layered hexagonal Al0.75Sc0.25N doped with 2.08 cat% In, held flat, relaxed lattice parameters and positions (zero stress), one Al35Sc12InN48 SQS, no configurational averaging by LDA (remark: not checked against measurements) -> unit-cell parameter a 3.384 Å, unit-cell dimension along the c axis 4.218 Å
hexagonal Mg2Ga (space group P-62c, No. 190) by r²SCAN -> a-axis lattice constant 7.715 Å, length of lattice vector c 6.875 Å; vs expt.: a = 7.85, c = 6.94 Å (~C22)
Hf,C-codoped wurtzite AlN with 2.08% of the cation sites occupied by Hf and 2.08% of the anion sites by C, relaxed lattice parameters and positions (zero stress), one Al47HfCN47 SQS, no configurational averaging by HSE (remark: not checked against measurements) -> unit-cell parameter a 3.123 Å, unit-cell dimension along the c axis 4.961 Å
wurtzite-type GaN with calcium substituted on 16.7% and hafnium on 16.7% of the cation sites, film orientation (0001), 0% biaxial strain, Ga32Ca8Hf8N48 simulation cell, one quasi-random structure by LDA (remark: not checked against measurements) -> unit-cell parameter a 3.318 Å, unit-cell dimension along the c axis 5.238 Å
polar orthorhombic (Pca21) Hf0.5Zr0.5O2 with Ca on 6.25% of the cation sites and W on 6.25% of the cation sites, stress-free, one quasi-random Hf14Zr14Ca2W2O64 cell by HSE (remark: not checked against measurements) -> unit-cell parameter a 5.264 Å, unit-cell parameter b 5.055 Å, unit-cell dimension along the c axis 5.084 Å
SrTiO3 (perovskite), (110) film at +1% biaxial strain, space group Cc, pseudocubic axes a ≤ b by r²SCAN+rVV10 (remark: not checked against measurements; its symmetry isn't settled) -> cell parameter a 3.905 Å, b lattice parameter 3.905 Å, length of lattice vector c 3.936 Å, V/Z 60.01 Å^3, mean angle subtended at a shared anion by adjacent octahedral cations 172.4 degrees, largest absolute difference between a cell angle and 90° 0.9 degrees
wurtzite AlN with Mg on 12.5% of the cation sites and Si on 12.5% of the cation sites, stress-free, one quasi-random Al36Mg6Si6N48 cell by r²SCAN (remark: not checked against measurements) -> unit-cell parameter a 3.118 Å, unit-cell dimension along the c axis 4.989 Å
polar orthorhombic Hf0.5Zr0.5O2 with Ti substituting for 6.25% of the cations, film orientation (001), 0% biaxial strain, Hf15Zr15Ti2O64 simulation cell, one quasi-random structure by LDA (remark: not checked against measurements) -> unit-cell parameter a 5.185 Å, unit-cell parameter b 4.976 Å, unit-cell dimension along the c axis 4.998 Å
wurtzite AlN with Be on 12.5% of the cation sites and Ti on 12.5% of the cation sites, stress-free, one quasi-random Al36Be6Ti6N48 cell by LDA (remark: not checked against measurements) -> unit-cell parameter a 3.094 Å, unit-cell dimension along the c axis 4.847 Å
anatase-phase TiO2, C2/m film, (101) orientation, biaxial strain of +3%, with a, b, c as in ideal anatase by r²SCAN+rVV10 (remark: not checked against measurements) -> cell parameter a 3.701 Å, b lattice parameter 3.888 Å, length of lattice vector c 9.758 Å, V/Z 35.09 Å^3, largest absolute difference between a cell angle and 90° 2.0 degrees
HfO2 (polar orthorhombic Pca2₁) doped with Y on 6.25% of the cation sublattice and charge-balanced by vacancies on 1.56% of O sites, film orientation (111), +2% biaxial strain, Hf30Y2O63 simulation cell, one quasi-random structure by r²SCAN+rVV10 (remark: not checked against measurements) -> unit-cell parameter a 5.287 Å, unit-cell parameter b 5.077 Å, unit-cell dimension along the c axis 5.107 Å
ZrO2:(La,Cl) in the polar Pca2₁ phase, 3.12% cation-site La and 1.56% anion-site Cl, relaxed lattice parameters and positions (zero stress), one Zr31LaO63Cl SQS, no configurational averaging by HSE (remark: not checked against measurements) -> unit-cell parameter a 5.303 Å, unit-cell parameter b 5.096 Å, unit-cell dimension along the c axis 5.114 Å
wurtzite AlN doped with 25% Lu on the cation sites, relaxed lattice parameters and positions (zero stress), one Al36Lu12N48 SQS, no configurational averaging by HSE (remark: not checked against measurements) -> unit-cell parameter a 3.266 Å, unit-cell dimension along the c axis 5.080 Å
perovskite LaAlO3, (001) film at -2% biaxial strain, space group I4/mcm, pseudocubic axes a ≤ b by r²SCAN+rVV10 (remark: not checked against measurements) -> cell parameter a 3.705 Å, b lattice parameter 3.705 Å, length of lattice vector c 3.850 Å, V/Z 52.85 Å^3, mean angle subtended at a shared anion by adjacent octahedral cations 172.0 degrees
TiO2 (anatase, 8 f.u.) with 1 of the Ti sites occupied by Pb and 1 of the O sites vacant, stress-free Cm phase, most stable arrangement tested, ideal anatase frame with a ≤ b by GGA-PBEsol (remark: not checked against measurements; the anatase cell is partly reconstructed) -> cell parameter a 3.627 Å, b lattice parameter 3.855 Å, length of lattice vector c 10.563 Å, V/Z 36.58 Å^3, largest absolute difference between a cell angle and 90° 7.9 degrees
layered hexagonal ZnO doped with 50 cat% Be, held flat, relaxed lattice parameters and positions (zero stress), one Zn24Be24O48 SQS, no configurational averaging by r²SCAN+rVV10 (remark: not checked against measurements) -> unit-cell parameter a 3.022 Å, unit-cell dimension along the c axis 4.788 Å
ZrO2 (polar orthorhombic Pca2₁) doped with Bi on 6.25% of the cation sublattice and charge-balanced by vacancies on 1.56% of O sites, relaxed lattice parameters and positions (zero stress), one Zr30Bi2O63 SQS, no configurational averaging by r²SCAN+rVV10 (remark: not checked against measurements) -> unit-cell parameter a 5.303 Å, unit-cell parameter b 5.076 Å, unit-cell dimension along the c axis 5.115 Å
wurtzite Al0.83Sc0.17N with compensating vacancies on 2.08% of the cation sites and compensating vacancies on 2.08% of the N sites, stress-free, one quasi-random Al39Sc8N47 cell by LDA -> unit-cell parameter a 3.168 Å, unit-cell dimension along the c axis 4.950 Å
ZnO in the B4 (wurtzite) structure, (0001) layer biaxially strained by +1% by GGA-PBEsol (remark: not checked against measurements) -> unit-cell parameter a 3.261 Å, unit-cell dimension along the c axis 5.161 Å
LuPdAl (space group P-62m) by r²SCAN (remark: the lattice has imaginary phonons at 295 K in one or more functionals) -> a-axis lattice constant 7.094 Å, length of lattice vector c 3.9037 Å
Hf0.5Zr0.5O2 (polar orthorhombic Pca2₁) doped with Ga on 18.8% of the cation sublattice and charge-balanced by vacancies on 4.69% of O sites, relaxed lattice parameters and positions (zero stress), one Hf13Zr13Ga6O61 SQS, no configurational averaging by r²SCAN+rVV10 (remark: not checked against measurements) -> unit-cell parameter a 5.215 Å, unit-cell parameter b 5.009 Å, unit-cell dimension along the c axis 5.057 Å
polar orthorhombic (Pca21) HfO2 with Ca on 3.12% of the cation sites, compensating vacancies on 1.56% of the O sites and uncompensated vacancies on 1.56% of the O sites, stress-free, one quasi-random Hf31CaO62 cell by r²SCAN+rVV10 (remark: not checked against measurements) -> unit-cell parameter a 5.231 Å, unit-cell parameter b 5.017 Å, unit-cell dimension along the c axis 5.056 Å
rutile TiO2 with 1 Ti replaced by Sc and 1 O by F in a supercell of 8 formula units, Imm2 symmetry, lowest in energy of the configurations tested, relaxed at zero stress, axes as in ideal rutile (a ≤ b) by r²SCAN+rVV10 (remark: not checked against measurements) -> cell parameter a 4.612 Å, b lattice parameter 4.612 Å, length of lattice vector c 2.993 Å, V/Z 31.83 Å^3, largest absolute difference between a cell angle and 90° 1.3 degrees
random fcc Ag0.5Pd0.5 solid solution by r²SCAN -> a-axis lattice parameter 4.001 Å, mean d(Ag-Ag) 2.848 Å, average Ag-Pd bond length 2.828 Å, mean d(Pd-Pd) 2.814 Å
perovskite SrTiO3:Mg,La (1 Mg_Ti + 2 La_Sr per 8 f.u.), most favorable arrangement found, cell and ions relaxed, space group P1, referred to pseudo-cubic axes a ≤ b ≤ c by LDA (remark: not checked against measurements) -> cell parameter a 3.842 Å, b lattice parameter 3.853 Å, length of lattice vector c 3.887 Å, V/Z 57.52 Å^3, mean angle subtended at a shared anion by adjacent octahedral cations 166.4 degrees, largest absolute difference between a cell angle and 90° 0.3 degrees
polar orthorhombic HfO2 with Sn substituting for 6.25% of the cations, relaxed lattice parameters and positions (zero stress), one Hf30Sn2O64 SQS, no configurational averaging by GGA-PBEsol (remark: not checked against measurements) -> unit-cell parameter a 5.234 Å, unit-cell parameter b 5.017 Å, unit-cell dimension along the c axis 5.045 Å
wurtzite Ga0.75Sc0.25N doped with 50% Al on the cation sites, relaxed lattice parameters and positions (zero stress), one Al24Sc12Ga12N48 SQS, no configurational averaging by r²SCAN+rVV10 -> unit-cell parameter a 3.236 Å, unit-cell dimension along the c axis 5.065 Å
hexagonal AlN (space group P6_3mc, No. 186), wurtzite phase by GGA-PBEsol -> a-axis lattice constant 3.114 Å, length of lattice vector c 4.985 Å
rock salt ZnO with Ti on 2.08% of the cation sites and compensating vacancies on 2.08% of the cation sites, stress-free, one quasi-random Zn46TiO48 cell by GGA-PBEsol (remark: not checked against measurements) -> unit-cell parameter a 4.264 Å
polar orthorhombic (Pca21) ZrO2 with Y on 3.12% of the cation sites and Ta on 3.12% of the cation sites, stress-free, one quasi-random Zr30YTaO64 cell by r²SCAN (remark: not checked against measurements) -> unit-cell parameter a 5.289 Å, unit-cell parameter b 5.076 Å, unit-cell dimension along the c axis 5.102 Å
Ruddlesden-Popper Sr3Ti2O7, (001) film at -2% biaxial strain, space group Ccce, the ideal Ruddlesden-Popper cell's axes a ≤ b by LDA (remark: not checked against measurements) -> cell parameter a 3.773 Å, b lattice parameter 3.773 Å, length of lattice vector c 20.396 Å, V/Z 145.15 Å^3, mean angle subtended at a shared anion by adjacent octahedral cations 170.6 degrees
wurtzite-type GaN with magnesium substituted on 16.7% and niobium on 8.33% of the cation sites, relaxed lattice parameters and positions (zero stress), one Ga36Mg8Nb4N48 SQS, no configurational averaging by LDA (remark: not checked against measurements) -> unit-cell parameter a 3.207 Å, unit-cell dimension along the c axis 5.165 Å